First-principles data

diamond cubic Si (Fd-3m), C on Si's site next to interstitial C, charge 0, spin 1, about D2d symmetry, nucleus: Si with 4 Si at 2.35 to 2.36 Å, 7.22 Å from the atom with the most spin, mean of 8 alike by PBEsol on HSE06 geometries (remark: the isotropic part lacks core polarization) -> isotropic ²⁹Si hyperfine coupling a -3.78 MHz, axial ²⁹Si hyperfine coupling b (A∥ = a + 2b) -0.45 MHz